Within PBEsol on r2SCAN geometries, Bi diffusing interstitially in WN (Pm3̄m) (remark: not checked against measurements) is found to have a true interstitial energy above the ground-state configuration on a host lattice site of 2.22 eV.